{"compound": "Sr3(SH)4S", "space_group": "P-3m1", "method": "r2SCAN+rVV10", "average QTAIM charge of Sr [e]": 1.56, "average QTAIM charge of H [e]": -0.01, "average QTAIM charge of S [e]": -0.93}
{"compound": "Mg5Rh6In", "space_group": "Immm", "method": "r2SCAN meta-GGA", "average QTAIM charge of Mg [e]": 1.59, "average QTAIM charge of Rh [e]": -1.41, "average QTAIM charge of In [e]": 0.50}
{"compound": "SrRhIrSn2", "space_group": "P4/nmm", "method": "r2SCAN meta-GGA", "average QTAIM charge of Sr [e]": 1.43, "average QTAIM charge of Rh [e]": -0.78, "average QTAIM charge of Ir [e]": -1.49, "average QTAIM charge of Sn [e]": 0.42}
{"compound": "Y3RuPt2InSn2", "space_group": "Amm2", "method": "r2SCAN meta-GGA", "average QTAIM charge of Y [e]": 1.73, "average QTAIM charge of Ru [e]": -1.17, "average QTAIM charge of Pt [e]": -1.85, "average QTAIM charge of In [e]": -0.06, "average QTAIM charge of Sn [e]": -0.13}
{"compound": "CuZnSn", "space_group": "F-43m", "method": "r2SCAN meta-GGA", "average QTAIM charge of Cu [e]": -0.44, "average QTAIM charge of Zn [e]": 0.26, "average QTAIM charge of Sn [e]": 0.19}
{"compound": "CaY5", "space_group": "Amm2", "method": "r2SCAN meta-GGA", "average QTAIM charge of Ca [e]": 1.06, "average QTAIM charge of Y [e]": -0.20}
{"compound": "Sr2BiPtO6", "space_group": "C2/m", "method": "r2SCAN meta-GGA", "average QTAIM charge of Sr [e]": 1.63, "average QTAIM charge of Bi [e]": 2.48, "average QTAIM charge of Pt [e]": 1.16, "average QTAIM charge of O [e]": -1.15}
{"compound": "Rb2SrPbF6", "space_group": "Fm-3m", "method": "r2SCAN meta-GGA", "average QTAIM charge of Rb [e]": 0.92, "average QTAIM charge of Sr [e]": 1.69, "average QTAIM charge of Pb [e]": 1.58, "average QTAIM charge of F [e]": -0.85}
{"compound": "RbGeB3O7", "space_group": "Pna2_1", "method": "r2SCAN meta-GGA", "average QTAIM charge of Rb [e]": 0.91, "average QTAIM charge of Ge [e]": 2.52, "average QTAIM charge of B [e]": 2.43, "average QTAIM charge of O [e]": -1.53}
{"compound": "Sr2Ga5Al3", "space_group": "Ibam", "method": "r2SCAN meta-GGA", "average QTAIM charge of Sr [e]": 1.36, "average QTAIM charge of Ga [e]": -1.10, "average QTAIM charge of Al [e]": 0.93}
{"compound": "SrScO(BO3)", "space_group": "Pnma", "method": "r2SCAN meta-GGA", "average QTAIM charge of Sr [e]": 1.64, "average QTAIM charge of Sc [e]": 2.12, "average QTAIM charge of B [e]": 2.41, "average QTAIM charge of O [e]": -1.54}
{"compound": "NaBa2TcN4", "space_group": "Pmmn", "method": "r2SCAN meta-GGA", "average QTAIM charge of Na [e]": 0.85, "average QTAIM charge of Ba [e]": 1.45, "average QTAIM charge of Tc [e]": 1.90, "average QTAIM charge of N [e]": -1.41}